{"compound": "monoclinic Fe2Co3Ni4", "space_group": "No. 12", "system": "palladium replacing nickel (next to 5 Co, 2 Fe and 5 Ni), 1-in-16 replacement", "method": "MACE-MPA-0 (machine-learned potential)", "substitutional energy [eV]": 0.30}